Formula, Theory, Remark, Reaction energy (each species adsorbed separately) [eV]
reaction Ru(MeCp)* → Ru(cyclo[C(CH2)CHCHCHCH])* + H* on Ru(0001), rev-vdW-DF2, this method puts whole depositions too far uphill, -0.07
bond scission of adsorbed MoCl2 that gives MoCl* and Cl* on molybdenum (321), r2SCAN+rVV10//rev-vdW-DF2, this method puts whole depositions too far uphill, -0.43